DFT results

crystal  symmetry  theory  remark  result
cadmium zinc oxide Cd2Zn3O5  No. 36  r2SCAN  -  volume 12.7 Å³ per atom
Pt2O2(SeO3)  Cmc21  r2SCAN+rVV10  the magnetic order is undecided  magnetic moment 0.07 μB per atom
gadolinium zirconium oxide GdZrO4  No. 12  r2SCAN  -  formation energy -3.38 eV per atom
BaOs2O6  P4/mmm  r2SCAN  -  shear modulus 98.4 GPa; Young's modulus 256 GPa